First-principles data

- amorphous indium-gallium oxide (1:2 In:Ga), Ga atom (bonded to 5 O; 3.81 Å from the defect) at an O vacancy holding two H (charge +2; as one H on metal and a hydroxyl; the missing O was bonded to 2 In and 1 Ga; nearest metals Ga at 1.9 Å, In at 2.7 Å, Ga at 3.0 Å, Ga at 3.2 Å and In at 3.4 Å): r2SCAN (remark: not checked against measurements; a learned potential made the glass; without the cell's charged background, about 0.2 eV higher per unit of positive charge; with the core hole its sign may differ) Ga 1s binding energy shift in the initial-state approximation, relative to the Ga mean in the pristine film 0.08 eV, initial-state Ga 1s core-level binding energy shift relative to the same atom in the defect-free structure -0.05 eV
- amorphous gallium-zinc oxide (5:1 Ga:Zn), Ga atom (bonded to 6 O; 3.61 Å from the defect) at an O vacancy with one H 4.0 Å away (charge +1; as H on metal; the missing O was bonded to 3 Ga; the metals nearest to the vacant site are Ga at 1.7 Å, Ga at 2.1 Å, Ga at 2.4 Å, Ga at 3.0 Å and Ga at 3.4 Å): r2SCAN (remark: not checked against measurements; a learned potential made the glass; includes a lasting rearrangement of the glass; without the cell's charged background, about 0.2 eV higher per unit of positive charge; with the core hole its sign may differ) Ga 1s binding energy shift in the initial-state approximation, relative to the Ga mean in the pristine film -0.41 eV, initial-state Ga 1s core-level binding energy shift relative to the same atom in the defect-free structure -0.07 eV
- a-InGaZnO (In:Ga:Zn = 1:4:1), Ga atom (bonded to 5 O; 2.63 Å from the defect) at an O vacancy (charge +2; the missing O was bonded to 2 Ga and 1 Zn; nearest metals Ga at 1.9 Å, Zn at 2.1 Å, Ga at 2.6 Å, Ga at 3.4 Å and Ga at 3.4 Å): r2SCAN (remark: not checked against measurements; a learned potential made the glass; includes a lasting rearrangement of the glass; without the cell's charged background, about 0.2 eV higher per unit of positive charge; with the core hole its sign may differ) Ga 1s binding energy shift in the initial-state approximation, relative to the Ga mean in the pristine film 0.15 eV, initial-state Ga 1s core-level binding energy shift relative to the same atom in the defect-free structure 0.18 eV
- amorphous indium-gallium oxide (1:5 In:Ga), Ga atom (bonded to 5 O; 3.76 Å from the defect) at interstitial H (charge -1; as H on metal; nearest metals Ga at 1.7 Å, Ga at 1.8 Å, Ga at 2.7 Å, Ga at 3.2 Å and Ga at 3.2 Å): r2SCAN (remark: not checked against measurements; a learned potential made the glass; usually not the lowest form at this charge; without the cell's charged background, about 0.2 eV higher per unit of positive charge; with the core hole its sign may differ) Ga 1s binding energy shift in the initial-state approximation, relative to the Ga mean in the pristine film -0.14 eV, initial-state Ga 1s core-level binding energy shift relative to the same atom in the defect-free structure -0.09 eV
- amorphous indium-gallium oxide (1:1 In:Ga), Ga atom (bonded to 4 O; 2.66 Å from the defect) at interstitial H (charge -1; as H on metal; nearest metals In at 1.8 Å, In at 2.1 Å, Ga at 2.7 Å, In at 3.2 Å and Ga at 3.4 Å): r2SCAN (remark: not checked against measurements; a learned potential made the glass; usually not the lowest form at this charge; includes a lasting rearrangement of the glass; without the cell's charged background, about 0.2 eV higher per unit of positive charge; with the core hole its sign may differ) Ga 1s binding energy shift in the initial-state approximation, relative to the Ga mean in the pristine film -0.11 eV, initial-state Ga 1s core-level binding energy shift relative to the same atom in the defect-free structure -0.05 eV
- amorphous gallium-zinc oxide (2:1 Ga:Zn), Ga atom (bonded to 4 O; 2.56 Å from the defect) at interstitial H (charge +1; as a hydroxyl; nearest metals Ga at 2.5 Å, Ga at 2.6 Å, Ga at 2.7 Å, Zn at 2.9 Å and Ga at 2.9 Å): r2SCAN (remark: not checked against measurements; a learned potential made the glass; includes a lasting rearrangement of the glass; without the cell's charged background, about 0.2 eV higher per unit of positive charge; with the core hole its sign may differ) Ga 1s binding energy shift in the initial-state approximation, relative to the Ga mean in the pristine film 0.16 eV, initial-state Ga 1s core-level binding energy shift relative to the same atom in the defect-free structure 0.19 eV
- amorphous-phase Ga2O3, Ga atom (bonded to 4 O; 3.90 Å from the defect) at an O vacancy with one H 3.0 Å away (charge -1; as H on metal; the missing O was bonded to 3 Ga; the metals nearest to the vacant site are Ga at 1.0 Å, Ga at 1.8 Å, Ga at 2.5 Å, Ga at 3.0 Å and Ga at 3.2 Å): r2SCAN (remark: not checked against measurements; a learned potential made the glass; metals trap two of the electrons; includes a lasting rearrangement of the glass; without the cell's charged background, about 0.2 eV higher per unit of positive charge; with the core hole its sign may differ) Ga 1s binding energy shift in the initial-state approximation, relative to the Ga mean in the pristine film 0.27 eV, initial-state Ga 1s core-level binding energy shift relative to the same atom in the defect-free structure -0.17 eV
- amorphous InGaZnO4, Ga atom (bonded to 5 O and 1 H; to 5 O without the defect; 1.90 Å from the defect) at an O vacancy with one H 2.2 Å away (charge -1; as H on metal; the missing O was bonded to 1 In, 1 Ga and 1 Zn; the metals nearest to the vacant site are In at 1.6 Å, Ga at 1.7 Å, Zn at 2.5 Å, Zn at 2.7 Å and Ga at 3.7 Å): r2SCAN (remark: not checked against measurements; a learned potential made the glass; metals trap two of the electrons, and in HSE06 such forms are almost never as stable as charge +1; without the cell's charged background, about 0.2 eV higher per unit of positive charge; with the core hole its sign may differ) Ga 1s binding energy shift in the initial-state approximation, relative to the Ga mean in the pristine film 0.17 eV, initial-state Ga 1s core-level binding energy shift relative to the same atom in the defect-free structure -0.31 eV